DFT results

[SOGGA] Ga3Al3AsSb5 (Pm), Zn substituting for Ga (Zn_Ga) (site 1 of 3), 1 out of 6: computed largest Eg near the Fermi energy = 0.213 eV, computed energy gap between occupied and unoccupied states = 0.000 eV
[HSE06+D3(BJ)] Bi4Sb2SeTe8 (P3m1), neutral missing Te atom (v_Te) (site 2 of 8), 45-atom host supercell: computed largest Eg near the Fermi energy = 0.738 eV, computed energy gap between occupied and unoccupied states = 0.738 eV
[DFT-HSE06] perovskite potassium metatantalate, S substituting for O (S_O), S doping level: 8.33%: computed largest Eg near the Fermi energy = 3.157 eV, computed energy gap between occupied and unoccupied states = 3.157 eV [lab value: undoped KTaO3 (perovskite, Pm-3m): band gap 3.5 eV]
[DFT-PBEsol] WAlO4 (C2/m), Ag substituting for W, 1 in 8 (remark: doubtful): computed largest Eg near the Fermi energy = 0.605 eV